{"formula": "the second transition state in the aqueous cleavage of the Si-O bond of Si(OH)F2-OSiH3 (a cluster model of SiO2) by HF", "case": "1 further explicit water, etchant at 1 mol/L, associative path; at this point: H transfer", "xc": "ωB97M-V/SMD//B3LYP-D4", "Si(central)–O(leaving) Wiberg index": 0.69, "q_IAO(central Si) [e]": 2.00, "partial charge on the leaving oxygen from intrinsic atomic orbital analysis [e]": -1.03}
{"formula": "hydroxylated monoclinic HfO2(001), with 7.6 bridging OH per nm²", "case": "intact adsorbed N2H4, coverage 0.95 per nm²", "xc": "r²SCAN on r²SCAN+rVV10 geometries", "ΔVL on adsorption with respect to the adsorbate-free substrate [eV]": -0.99}
{"formula": "GaN(10-10), with one NH2 on each top Ga and one H on each top N", "case": "etch step *Ga + *NH2 + HI(g) → *Ga-I + NH3(g) (HI turning NH2 into NH3), 0.99 nm² cell", "xc": "HSE06-D3(BJ)//r²SCAN+rVV10", "remark": "not checked against measurements", "reaction energy ΔEr (free reactants → free products) [eV]": -1.25, "ΔE_rxn (separated reactants → separated products, best site found) [eV]": -1.35}
{"formula": "beta-trisilicon tetranitride", "sg": "P63/m", "case": "P–O defect pair (P_Si–O_i), net magnetization 0 μB (q = +1), 1 μB (q = 0), metastable geometry for q = +1", "xc": "r2SCAN meta-GGA", "remark": "it has rearranged away from the named sites; the pair isn't bound at some charges; one charge would lose its carrier to a band; such energies were too low in their lab check", "photon energy of vertical emission on electron capture at charge +1, if radiative [eV]": 1.48, "E_abs for hole photoemission to the valence band from q = +1 (vertical) [eV]": 3.51}
{"formula": "InGaZnO4 quenched into the amorphous state at 270 K ps⁻¹", "case": "Zn atom (bonded to 5 O; 2.52 Å from the defect) at two interstitial H from a split H2 (charge 0; as one H on metal and a hydroxyl; the metals nearest to either H are Zn at 1.7 Å, In at 2.1 Å, Zn at 2.5 Å, Zn at 2.5 Å and In at 2.7 Å)", "xc": "HSE06 on r²SCAN geometries", "remark": "such values missed their lab check; a learned potential made the glass", "nuclear quadrupole coupling constant C_Q of ⁶⁷Zn [MHz]": 23.0}
{"formula": "ordered Ga0.875Al0.125As", "sg": "F-43m", "case": "Nb substitutional on Ga (Nb_Ga), chemically ordered alloy, 4a site, 4 As neighbors, mean bond length 2.46 Å, elemental reservoirs", "xc": "HSE06 hybrid DFT", "remark": "a hybrid suits this metal reservoir poorly; not checked against measurements", "ΔHf (EF = E_VBM + Eg/2) [eV]": 1.74, "defect charge state q (EF at midgap) [e]": 0.00, "E_form at the VBM (q = +1) [eV]": 1.41, "E_form at the VBM (q = 0) [eV]": 1.74}
{"formula": "amorphous Ga2O3", "case": "O atom (bonded to 3 Ga; 3.17 Å from the defect) at an O vacancy (charge +2; the missing O was bonded to 3 Ga; nearest metals Ga at 2.4 Å, Ga at 2.7 Å, Ga at 2.8 Å, Ga at 3.0 Å and Ga at 3.0 Å)", "xc": "r2SCAN meta-GGA", "remark": "such values missed their lab check; a learned potential made the glass", "¹⁷O quadrupole coupling constant (C_Q) [MHz]": 5.54, "electric-field-gradient (EFG) asymmetry η": 0.45}
{"formula": "the reaction MoO(OH)Br2* → MoO2Br2* + H* on Si-terminated Mo5Si3(110)", "xc": "RPBE//rev-vdW-DF2", "remark": "this method puts whole depositions too far uphill", "reaction energy E_rxn, non-interacting separate adsorbates [eV]": 0.35}